formula; space group; system; functional; remark; result
Ba2WInO6; Fm-3m; Ca substituting for Ba, 1 in 8; r²SCAN; -; substitutional energy 0.90 eV
TiIrAu; -; (100)-oriented film, with a thickness of about 13 Å, orientation given in the ordered crystal's own axes; GGA-PBEsol; -; work function φ 4.87 eV
CdHgZnS3; #5; -; GLLB-SC; -; CBM effective mass 0.22 m_e
TaMoS2Se2; #10; two-dimensional (2D) nanosheet, layer count 3; r2SCAN+D3(BJ); doubtful; work function φ 6.01 eV
Ta2NbSi3C6; #156; Si_C^× (site 1 of 6), 36-atom cell, μ_i = μ_i(pure element); PET-OMat-S (machine-learned potential); -; energy of formation 1.88 eV
Ti5SbP2; I4/mcm; -; r²SCAN; -; E_f -1.06 eV per atom
iridium monosilicide (IrSi); #14; (100) surface, 8.4 Å thick film; r²SCAN; -; "mean NN distance 2.408 Å; vertical distance between the film's topmost and bottommost nuclei 6.542 Å; minimum distance between any two atoms 2.400 Å"
Y2ScAlO6; #148; Pb_Sc, 1 of 4 replaced; GW (G0W0 from HSE06); doubtful; calculated largest E_g near the Fermi energy 2.095 eV
K2AuI5; #12; -; HSE; -; cell volume per atom 44.8 Å³ per atom
HfZr2TiN2; Amm2; C substituting for N (next to 2 Hf, 2 Ti and 2 Zr), 1 in 8; vdW-DF; doubtful: it includes the strain energy of another functional's geometry; substitutional energy 1.79 eV
Pt3GeBi5; -; (10-10)-oriented film, film thickness ~11 Å, plane indexed on the ordered lattice, As replacing the outermost Bi atoms; r²SCAN; -; average DOS within approximately ±0.2 eV of the Fermi level 0.447 states/eV per atom
WMo14Al; #123; V_Mo^× (site 2 of 5), cell size N_atoms = 32; HISS; -; average DOS within approximately ±0.4 eV of the Fermi level 0.507 states/eV per atom
MgV4S8; #216; -; HISS; -; max. atomic spin moment m_s 1.635 μB
FePt4; R-3m; (10-11) surface, 9.4 Å film; GGA-PBEsol; -; work function φ 5.44 eV
RhPt2Al3; #123; (110) surface, 8.2 Å thick film; r2SCAN+SOC; -; average DOS within approximately ±0.2 eV of the Fermi level 0.374 states/eV per atom
Mg2PdAl; P63/mmc; (0001) surface, 17.2 Å film; mBEEF; -; average DOS within approximately ±0.2 eV of the Fermi level 0.302 states/eV per atom